MACE-MPA-0 (machine-learned potential) predicts that RbYSnBr6 [P312] has a bulk modulus K of 10 GPa.

GGA-PBEsol gives Al3PAsSb [C2221] a bulk modulus K of 69 GPa.